{"formula": "ordered Ta0.5Nb0.5Al3", "sg": "C2/m, No. 12", "case": "neutral Nb-on-Al antisite defect (next to 8 Al, 3 Nb and 1 Ta), 24-atom cell, from the pure elements", "xc": "MS2", "remark": "doubtful: it includes the strain energy of another functional's geometry", "defect formation energy [eV]": 1.8}
{"formula": "TiPtSi2", "sg": "Pm, No. 6", "case": "neutral Pt-on-Ti antisite defect (site 2 of 4), 32-atom cell, from the pure elements", "xc": "GGA-PBEsol", "defect formation energy [eV]": -0.8}
{"formula": "Hg3Zn3Se5Te", "sg": "P3m1, No. 156", "case": "neutral Hg vacancy (next to 1 Se and 3 Te), 36-atom cell, from the pure elements", "xc": "GGA-PBE", "remark": "doubtful: it includes the strain energy of another functional's geometry", "defect formation energy [eV]": 0.1}
{"formula": "IrSi (iridium monosilicide)", "sg": "P213, No. 198", "case": "neutral Ir-on-Si antisite defect, 32-atom cell, Ir-rich", "xc": "PW91", "remark": "doubtful: it includes the strain energy of another functional's geometry", "defect formation energy [eV]": 1.7}
{"formula": "ordered Hf0.2Ti0.8N", "sg": "R-3m, No. 166", "case": "neutral N vacancy (site 2 of 3), 40-atom cell, from the pure elements", "xc": "r²SCAN", "defect formation energy [eV]": 3.1}
{"formula": "ZrSi2N4", "sg": "Pm, No. 6", "case": "neutral interstitial Si, 28-atom cell, from the pure elements", "xc": "r²SCAN", "remark": "doubtful: it includes the strain energy of another functional's geometry", "defect formation energy [eV]": 0.4}
{"formula": "ordered Ge0.25Si0.75O2", "sg": "Cmmm, No. 65", "case": "neutral Ge-on-Si antisite defect (site 1 of 2), 48-atom cell, from the pure elements", "xc": "SevenNet-0+D3(BJ) (machine-learned potential)", "defect formation energy [eV]": 3.3}
{"formula": "HfZr2TiO8", "sg": "I-4, No. 82", "case": "neutral Hf-on-Zr antisite defect (4-fold site), 24-atom cell, from the pure elements", "xc": "AM05", "remark": "doubtful: it includes the strain energy of another functional's geometry", "defect formation energy [eV]": -0.2}
{"formula": "BN (boron nitride)", "sg": "P-6m2, No. 187", "case": "neutral interstitial F atom, 36-atom cell, N-rich", "xc": "r²SCAN", "remark": "doubtful: it includes the strain energy of another functional's geometry", "defect formation energy [eV]": 0.4}
{"formula": "CoAl5", "sg": "P2/m, No. 10", "case": "neutral Al vacancy (next to 10 Al and 2 Co), 36-atom cell, Al-rich", "xc": "GGA-PBEsol", "defect formation energy [eV]": 0.7}
{"formula": "Si (silicon)", "sg": "I41/amd, No. 141", "case": "neutral interstitial O atom, under +1% of biaxial strain in the (001) plane, 32-atom cell, from the pure elements", "xc": "LDA", "remark": "doubtful: it includes the strain energy of another functional's geometry", "defect formation energy [eV]": -3.3}
{"formula": "In5AlSb6", "sg": "Pm, No. 6", "case": "neutral interstitial Li atom, 24-atom cell, from the pure elements", "xc": "MACE-MPA-0 (machine-learned potential)", "defect formation energy [eV]": -0.2}